{"formula": "SrPa2O6", "sg": "P63/mcm", "xc": "HSE06", "theoretical least direct gap [eV]": 5.27}
{"formula": "Li3VS4", "sg": "P-43m", "xc": "r²SCAN+rVV10", "Bader charge of S [e]": -1.06}
{"formula": "PdBr4", "sg": "Cmmm", "xc": "HSE06", "theoretical least direct gap [eV]": 0.14}
{"formula": "ZnCoF5", "sg": "C2/c", "xc": "r²SCAN+U", "net moment [μB per atom]": 0.00}
{"formula": "AgSbF8", "sg": "C2/m", "xc": "HSE06", "theoretical least direct gap [eV]": 2.92}
{"formula": "vacancy-ordered double perovskite Cs2PdI6", "case": "gap: HSE06, wavelength: 589, thickness: 500", "xc": "r²SCAN with independent particles and HSE06's gap, where absorption reaches 1 per μm", "remark": "by direct transitions alone, 0.60 eV above the indirect gap", "photon energy at which absorption reaches 1 per μm [eV]": 1.31}
{"formula": "Mn7O8", "sg": "Fm-3m", "xc": "r²SCAN", "density [g/cm³]": 5.11, "energy above competing phases [meV/atom]": 62, "cohesive energy [eV/atom]": 4.95}
{"formula": "NiIr2", "sg": "P4/mmm", "xc": "r²SCAN", "largest atomic moment [μB]": 0.58, "magnetisation [T]": 0.22, "size of the spin polarisation at Fermi level [%]": 5, "lead of parallel spins over the best other order [meV per magnetic atom]": 8}